{"compound": "orthorhombic ordered InP₀.₁₂₅As₀.₇₅Sb₀.₁₂₅", "space_group": "Fmm2", "method": "HSE", "calculated largest E_g near the Fermi energy [eV]": 0.375, "calculated E_gap (HOMO-LUMO) [eV]": 0.375}
{"compound": "monoclinic potassium cadmium lead oxide (K₂CdPbO₄)", "space_group": "P2/m", "method": "MS0", "calculated largest E_g near the Fermi energy [eV]": 1.242, "calculated E_gap (HOMO-LUMO) [eV]": 1.198}
{"compound": "hexagonal lithium niobium vanadium selenide (Li₂NbVSe₄)", "space_group": "P6̄m2", "system": "Na substitutional on Li, substitution level 1/8", "method": "HSE", "calculated largest E_g near the Fermi energy [eV]": 0.485, "calculated E_gap (HOMO-LUMO) [eV]": 0.485}
{"compound": "monoclinic potassium titanium oxide (K₂Ti₂O₅)", "space_group": "C2/m", "system": "P substitutional on O (next to 1 Ti), substitution level 1/20", "method": "RS-DDH", "remark": "doubtful", "calculated largest E_g near the Fermi energy [eV]": 2.690}